alpha-neodymium(III) sulfide, at a temperature of 300 K
functional: r²SCAN
cubic anharmonic force as a percentage of the harmonic force at classical thermal displacements: 16
percent of heat-carrying phonon scattering due to four-phonon processes: 5
Wigner coherence term as a percentage of total κL: 8